DFT results

- Sc₄PtZn₃ (Pmmm, orthorhombic): DFT-r2SCAN shear modulus 52.5 GPa, Young's modulus 133 GPa, Poisson ratio 0.27, density 6.52 g/cm³, hydrostatic bulk modulus 95.2 GPa, universal anisotropy index 0.94